Simulation summary

Calculations on intact adsorbed HfCl4 on amorphous SiO2 with 4.1 Si-CH3 per nm² (coverage 0.69 per nm²) with r2SCAN on r2SCAN+rVV10 geometries (remark: one small patch, and a learned potential made the glass; at best metastable, as a reacted form is lower) yield a ΔE_vac (adsorbate-covered minus adsorbate-free surface) of 1.11 eV. With r2SCAN on r2SCAN+rVV10 geometries, we obtain for intact adsorbed TaCl5 on amorphous Al2O3 surface with OH at an areal density of 7.2 nm⁻² (surface coverage 0.90 nm⁻²) (remark: one small patch, and a learned potential made the glass; the surface is metastable, as it has a lower form; a bond of the surface opens) a ΔE_vac (adsorbate-covered minus adsorbate-free surface) of 1.52 eV.